[rev-vdW-DF2//r2SCAN+rVV10] bare In₀.₅Ga₀.₅As(110) slab, etch step HF(g) → F (on 1 Ga) + H (on 1 As) (HF splitting its H-F bond, starting over Ga and As), 1.46 nm² surface cell (remark: not checked against measurements; the alloy is an ordered stand-in): activation barrier (from the adsorbed state) = 0.24 eV, transition-state energy (relative to the separated reactants) = -0.25 eV, reverse barrier = 0.36 eV
[r2SCAN+rVV10] a-Si₃N₄ with 4.3 NH₂/nm² and 4.3 NH/nm², etch step (*N)3Si(OH) + H2O(g) + H2O(g) → (*N)2Si(OH)2 + *NH + H2O(g) (H2O breaking the Si-N back bond, with a second H2O as the proton's relay), Si center, neighbors before reaction O (1.65 Å), N (1.74 Å), N (1.75 Å) and N (1.77 Å), scission of the 1.75 Å bond, 1.16 nm² cell (remark: this method missed its lab check on barriers; a lower path may exist; its edge-sharing tetrahedra may be unusually reactive; one patch of a glass that a learned potential made; one site of one small amorphous model; the surface is metastable, as it has a lower form): activation barrier (from the adsorbed state) = 2.84 eV, transition-state energy (relative to the separated reactants) = 1.54 eV, reverse barrier (from the adsorbed products) = 2.76 eV
[RPBE//r2SCAN+rVV10] Si(110), with one H on each top Si atom, etch step (*Si)(*SiH)SiF2 + HF(g) + NH3(g) → (*Si)SiF3 + *SiH2 + NH3(g) (HF breaking the Si-Si chain bond, with NH3 as the proton's relay; once the site has reacted with 1 HF), 1.25 nm² cell (remark: r2SCAN+rVV10 missed its lab check on barriers): activation barrier (from the adsorbed state) = 1.33 eV
[HSE06-D3(BJ)//r2SCAN+rVV10] (110) ZnF₂ surface, ligand transfer F* + GeCl4 → Cl* + GeFCl3, which hands Cl to a top Zn atom (originally bonded to 5 F), 1.65 nm² surface cell (remark: r2SCAN+rVV10 missed its lab check on barriers): activation barrier (from the adsorbed state) = 0.54 eV, transition-state energy (relative to the separated reactants) = -0.25 eV, reverse barrier (from the adsorbed products) = 0.27 eV
[HSE06-D3(BJ)//r2SCAN+rVV10] clean c(4×4)α-reconstructed GaAs(001) surface, reaction GaCl3(g) → GaCl2* + Cl* (dissociative adsorption; GaCl2 goes to the As atom and Cl to the Ga atom) at the two atoms of one dimer (bare Ga and bare As), central dimer of the block, 1.28 nm² surface cell (remark: r2SCAN+rVV10 missed its lab check on barriers): activation barrier (from the adsorbed state) = 0.44 eV, transition-state energy (relative to the separated reactants) = -1.16 eV, reverse barrier = 0.11 eV
[r2SCAN+rVV10] α-cristobalite SiO2(101) with 4.9 single silanols per nm², reaction O-Ni(iPr-amd)* + H2 → O-NiH* + HiPr-amd (co-reactant's ligand exchange; following O-H* + Ni(iPr-amd)2 → O-Ni(iPr-amd)* + HiPr-amd; the grafted Ni is bonded to one O and one OH of the surface; iPr-amd = N,N'-diisopropylacetamidinato), 1.63 nm² cell (remark: this method missed its lab check on barriers; a spin crossing wasn't calculated; the reference surface isn't in its lowest form; the reference surface relaxed to a lower form; the saddle may be that of another motion; the surface has already gained unpaired spins): activation barrier (from the adsorbed state) = 0.86 eV
[HSE06-D3(BJ)//r2SCAN+rVV10 with a ωB97M-V cluster correction] Si₀.₅Ge₀.₅(100) surface with every dimer capped by OH at Si and H at Ge, on alternating sides of the row, reaction O-H* + WF6 → O-WF5* + HF (first ligand exchange), 1.22 nm² surface cell (remark: r2SCAN+rVV10 missed its lab check on barriers; one random arrangement of the alloy): activation barrier (from the adsorbed state) = 0.76 eV, transition-state energy (relative to the separated reactants) = 0.11 eV, reverse barrier (from the adsorbed products) = 1.30 eV, overall barrier (largest rise from any state to a later one, desorption included) = 0.76 eV
[r2SCAN+rVV10] hydroxylated α-Al₂O₃(0001), with 15.3 bridging OH per nm², reaction O-H* + P(NMe2)3 → O-P(NMe2)2* + HNMe2 (first ligand exchange), 1.37 nm² supercell (remark: this method missed its lab check on barriers; a lower path may exist): activation barrier (from the adsorbed state) = 2.23 eV, transition-state energy (relative to the separated reactants) = 1.39 eV, reverse barrier (from the adsorbed products) = 2.40 eV, overall barrier (largest rise from any state to a later one, desorption included) = 2.23 eV
[r2SCAN+rVV10] beta-PbF₂ (111), ligand transfer F* + AlCl(CH3)2 → Cl* + AlF(CH3)2, which hands Cl to a top Pb atom (originally bonded to 7 F), 1.35 nm² surface cell (remark: this method missed its lab check on barriers; may include a rearrangement of the surface; no saddle was found; the barrier may be largely the molecule's release from another site): activation barrier (from the adsorbed state) = 1.67 eV
[rev-vdW-DF2//r2SCAN+rVV10] clean monoclinic HfO₂(-111), reaction MgCp2 → Mg(C5H5)* + C5H5* (dissociative adsorption), 1.31 nm² supercell (remark: r2SCAN+rVV10 missed its lab check on barriers; a lower path may exist): activation barrier (from the adsorbed state) = 0.32 eV, transition-state energy (relative to the separated reactants) = -0.58 eV, reverse barrier = 1.23 eV, overall barrier (largest rise from any state to a later one) = 0.32 eV
[HSE06-D3(BJ)//r2SCAN+rVV10] otherwise adsorbate-free InP(110) surface, reaction AsH2* → AsH* + H* (decomposition of an adsorbed fragment; the group's H moves to a surface P atom that is three or more bonds from its site) at two bonded surface atoms (In-AsH2 and P-H), 1.47 nm² surface cell (remark: r2SCAN+rVV10 missed its lab check on barriers): activation barrier = 1.23 eV, reverse barrier = 0.62 eV
[RPBE//r2SCAN+rVV10] five-coordinate site of ScF₃(100), ligand transfer F* + Sn(acac)2 → acac* + SnF(acac), which hands acac to a top Sc atom (originally bonded to 5 F), 1.62 nm² surface cell (remark: r2SCAN+rVV10 missed its lab check on barriers; a higher saddle may lie on the way; a lower path may exist; the saddle covers only a later part of the step): activation barrier (from the start of the path) = 0.52 eV, transition-state energy (relative to the separated reactants) = 0.19 eV